First-principles data

Calculations on an O atom (bonded to 2 In and 2 Zn; 2.50 Å from the defect) at an O vacancy holding two H (charge 0; as two H on metals; the missing O was bonded to 3 In and 1 Zn; nearest metals Zn at 1.9 Å, In at 2.1 Å, In at 2.2 Å, In at 2.8 Å and In at 3.0 Å) in amorphous oxide of In and Zn in the atomic ratio 1:1 with r2SCAN (remark: not checked against measurements; a learned potential made the glass; with the core hole its sign may differ) yield an O 1s binding energy shift without final-state effects, relative to the O average in the defect-free film of 0.27 eV and an O 1s BE shift (initial state only, same atom, defective minus pristine) of 0.07 eV.